Calculations on Ir(Si) in α-quartz silicon dioxide in P3_221, no. 154 (charge +2, spin 1/2, about C2 symmetry, nucleus: Ir with 4 O at 1.77 to 1.80 Å, part of the defect and with the most spin) with PBEsol on HSE06 geometries (remark: transition-metal guests' couplings missed their lab check; much of the isotropic part may be the PAW potential's error; the PAW potential made test molecules' isotropic parts too large; the orbital term is left out, and may be large; the isotropic part lacks core polarization) yield an isotropic ¹⁹³Ir hyperfine coupling a of -64.3 MHz. Calculations on a free-standing (101) film of 4 cation layers cut from polar orthorhombic (Pca21) ZrO2 (polar axis c, with 1 × (OH⁻ added on the positive face and H⁺ added on the negative face) per 37 Å² cell) with one-shot HSE06 on r2SCAN+rVV10 orbitals and geometries (remark: this method missed its lab check; sensitive to the arrangement of H; the k-mesh can miss a band edge) yield an ionisation potential from the bulk valence band maximum at the positively polarised face of 7.10 eV and a bulk-referenced ionization potential of the negatively polarized surface of 7.30 eV.